DFT results

DFT (r2SCAN) predicts that the MnP-type NiSi (101) twin boundary with P in place of Ni (0.99 at/nm² of solute) (remark: a lower structure may exist) has a min. P-Ni interatomic distance, d_min of 2.20 Å, a min. P-Si interatomic distance, d_min of 2.46 Å, a net Bader charge of the P solute atom of -0.63 e and an additional expansion perpendicular to the boundary plane vs. the clean boundary of 0.04 Å.